With r²SCAN+U, we obtain for ZnMn3O(PO4)3 in P21/m a Zn 3d PDOS per atom integrated over occupied states of 10, an occupied Zn 3d band centre relative to the VBM of -6.15 eV, a Mn 3d PDOS per atom integrated over occupied states of 4.9, an occupied Mn 3d band centre relative to the VBM of -3.81 eV, a P 3p PDOS per atom integrated over occupied states of 1.0 and an occupied P 3p band centre relative to the VBM of -6.26 eV.
Calculations on Ag3Bi3ZrSe8 in R-3m with r²SCAN+rVV10 yield an avg. Bader charge (Ag) of 0.42 e, an avg. Bader charge (Bi) of 1.13 e, an avg. Bader charge (Zr) of 2.07 e and an avg. Bader charge (Se) of -0.84 e.
Calculations on IrSi2 in Fm-3m with r²SCAN yield an Ir 5d contribution to N(E_F) in states per eV per Ir atom of 0.28 and a Si 3p contribution to N(E_F) in states per eV per Si atom of 0.23.
With r²SCAN, we obtain for TlRuV2O8 in C2/m a CBM effective mass of 2.10 m₀.
With r²SCAN, we obtain for LiCuF5 in C2/c a shortest Cu–F distance of 1.76 Å and a shortest Li–F distance of 1.89 Å.
With r²SCAN, we obtain for Ir5B4 in P63/mmc a plasma energy ħω_p of 4.77 eV, a r.m.s. Fermi speed of 5.41 ×10⁵ m/s, a resistivity–mean free path product (ρλ) of 12.5 ×10⁻¹⁶ Ω m², an ω_p,min of 4.61 eV, a largest principal value of ω_p of 5.08 eV and a product of resistivity and electron mean free path along the most favourable axis of 10.5 ×10⁻¹⁶ Ω m².
With r²SCAN+U, we obtain for TbCu3Fe4O12 in Im-3 a Tb 5d PDOS per atom integrated over occupied states of 1.2, an occupied Tb 5d band centre relative to the VBM of -3.20 eV, a Cu 3d PDOS per atom integrated over occupied states of 9.1, an occupied Cu 3d band centre relative to the VBM of -3.94 eV, a Fe 3d PDOS per atom integrated over occupied states of 5.6 and an occupied Fe 3d band centre relative to the VBM of -5.51 eV.
With r²SCAN, we obtain for Ag5ZnGa2 in Pbam a V_zz at the Zn nucleus of -1.86 ×10²¹ V/m², a zinc electric field gradient (EFG) asymmetry parameter of 0.30, a Zn NQCC (absolute value) of 5.48 MHz, a frequency of the uppermost Zn NQR line of 1.62 MHz, a V_zz at the Ga nucleus of 0.83 ×10²¹ V/m² and a gallium electric field gradient (EFG) asymmetry parameter of 0.42.